Computed values

CsNb<sub>3</sub>O<sub>6</sub> (P-62m) was studied in r2SCAN meta-GGA, where its ΔH<sub>f</sub> equals -2.60 eV per atom. Within r2SCAN+rVV10, Ce4Si3 (I-43d) is found to have a shear modulus G of 34 GPa and a Young's modulus E of 82 GPa.